Computed values

formula & symmetry & case & method & wavenumber of the lowest-lying optical phonon at the Brillouin zone centre (negative if imaginary) [cm⁻¹] \\
\hline
ZnRhF6 & R-3 & (0001)-plane biaxial strain: +2.4%, cell clamped out of plane & DFT-r2SCAN & 120.1 \\